Simulation summary

compound  symmetry  case  method  remark  result
rhombohedral TiBi2FeO6  R3  -  DFT (r2SCAN)  -  softest optical mode frequency at q = 0 (negative if unstable) 19.97 cm-1
tetragonal VMn2Si  P4/mmm  +3% equibiaxial strain in (001)  vdW-DF2  -  mL (most magnetic element) 0.013 μ_B; strain energy per atom 22.92 meV per atom; mean biaxial stress (tension positive) 9.997 GPa
FePdNi  P-6m2  -  DFT (r2SCAN)  -  incompressibility 188 GPa
orthorhombic SrSnZnSb2  Cmc21  -  TPSS  -  N(E) within ~0.2 eV of EF 0.118 states/eV per atom
trigonal Sc2ZnGeO5  P3m1  -  B3PW91  -  theoretical VBM–CBM gap 3.22 eV
cubic Mn2CoMg  F-43m  -  DFT-PBEsol  not the ground state  second-order elastic constant C12 122.8 GPa; second-order elastic constant C44 57.05 GPa; largest single-site spin moment (m_max) 3.269 μ_B; Poisson's ratio from the Hill-averaged bulk and shear moduli 0.402
tetragonal VMoNi8  P4/m  -1.6% strain applied along the [100] axis  hybrid DFT (HSE06)  -  theoretical VBM–CBM gap 0.00 eV
trigonal Pd3Ga2  P-3m1  -  DFT (r2SCAN)  -  formation energy per atom -0.56 eV/atom
rhombohedral Rb3TaSeTe3  R3m  -  hybrid DFT (HSE06)  -  theoretical VBM–CBM gap 2.22 eV
Co3Si  Pm-3m  spins alternating (111) planes  hybrid DFT (HSE06)  -  N(E) within ~0.4 eV of EF 0.231 states/eV per atom; largest single-site spin moment (m_max) 1.194 μ_B
orthorhombic ordered BaZn0.5Mg0.5  Imm2  -  DFT (r2SCAN)  -  formation energy per atom -0.08 eV/atom
tetragonal Y2CoNi4Si3  P-4m2  -  PET-OMat-S (machine-learned potential)  -  incompressibility 136 GPa
tetragonal V6MoFe  P4/mmm  -  r²SCAN+rVV10  -  N(E) within ~0.2 eV of EF 0.981 states/eV per atom
tetragonal ZrPt5Cu2  I4/mmm  -  hybrid DFT (HSE06)  -  formation energy per atom -0.71 eV/atom
rhombohedral Y5Ti3N8  R-3m  -  r²SCAN+SOC  -  N(E) within ~0.4 eV of EF 0.278 states/eV per atom
orthorhombic CrAs2  Pnn2  -  DFT (r2SCAN)  -  formation energy per atom -0.28 eV/atom
tetragonal MoNi5Al4  P4/mmm  +1% equibiaxial strain in (001)  DFT-PBEsol  -  volume 12.0 Å^3/atom
Heusler ZrRu2Sn  -  -  optB86b-vdW  -  incompressibility 206 GPa
CaCdPH  P63mc  -1% biaxial strain in the (0001) plane  DFT (r2SCAN)  -  volume 18.9 Å^3/atom
tetragonal Hf8Ru3Ni  P4/mmm  -  DFT (r2SCAN)  -  incompressibility 151 GPa
cubic NaPb4Ta3O12  Im-3m  -  DFT-PBEsol  -  volume 13.4 Å^3/atom
tetragonal ScRhPtSn  I-4m2  -  PET-OMAD-S (machine-learned potential)  -  second-order elastic constant C44 76.42 GPa; Poisson's ratio from the Hill-averaged bulk and shear moduli 0.329; longitudinal wave speed cL in a polycrystal 4.565 km/s; speed of sound (shear waves, polycrystal) 2.307 km/s; Debye temperature derived from elastic moduli 302.1 K
scheelite-type BaWO4  -  -0.75% equibiaxial strain in (001)  DFT (r2SCAN)  -  theoretical Eg^dir 5.190 eV
monoclinic In5P2Bi2Sb  C2  -  PET-OMAD-S (machine-learned potential)  -  volume 31.6 Å^3/atom
tetragonal Ce2AsCl2I  P4mm  +2% strain applied along the [001] axis  DFT-PBEsol  -  largest single-site spin moment (m_max) 0.927 μ_B; strain energy per atom 2.561 meV per atom; σ_uniaxial (tensile > 0) 1.726 GPa; N(E) within ~0.2 eV of EF 2.790 states/eV per atom; spin polarization ratio near the Fermi energy 96.29 %
rhombohedral SnZnGe2O6  R3  -  hybrid DFT (HSE06)  -  theoretical VBM–CBM gap 3.73 eV
rhombohedral Mn2Pd4InSn  R-3m  FM spin arrangement  vdW-DF-cx  -  magnetic moment 1.04 μB per atom
HfMoSn2S8  C2/m  +1.6% biaxial strain in the (001) plane, other dimensions held  PBEsol+DMFT  -  maximum PM-phase persistent d-shell moment 1.180 μ_B; maximum instantaneous local moment of a d shell 2.044 μ_B
Li2CdTe2  P21/m  at 1 GPa  DFT-PBEsol  -  electron effective mass 0.35 m_e
cubic MnFeRhGe  F-43m  -2.4% equibiaxial strain in (111)  DFT (r2SCAN)  -  mean biaxial stress (tension positive) -10.12 GPa
rhombohedral NaBe2Zn2P3  R3m  ordered R3m structure with 67% unlike-atom pairs  DFT-PBEsol  -  formation energy per atom -0.26 eV/atom
orthorhombic ordered In0.8Al0.2P0.2As0.8  Imm2  -  DFT-PBEsol  -  incompressibility 61 GPa